Simulation summary

Si$_3$N$_4$ film on the Si(111) substrate, N atom (bonded to 1 H at 1.01 Å and 2 Si at 1.67 to 1.72 Å; 5.7 Å from the defect's centre; 1.5 Å into the amorphous Si3N4 from the interface) at an N vacancy (charge 0; spin moment 1 μB; 1.2 Å into the amorphous Si3N4 from the interface) in a stack / HSE06 ΔSCF (remark: atoms' shifts narrowly missed their lab check; one small model of the interface; the mean of any spin-split line) / core-level N 1s binding-energy shift (relative to the same atom without the defect) -0.06 eV